Simulation summary

crystal  system  functional  mean strain-clamped static permittivity, electronic plus ionic  εaa(0) at fixed strain, a being the long axis  ε22^S (static)  κ along the polar axis c (static, fixed strain)
polar orthorhombic (Pca21) Hf0.75Zr0.25O2 with Al on 6.25% of the cation sites and compensating vacancies on 1.56% of the O sites  stress-free, one quasi-random Hf23Zr7Al2O63 cell  r2SCAN meta-GGA  24.1  19.8  25.2  27.3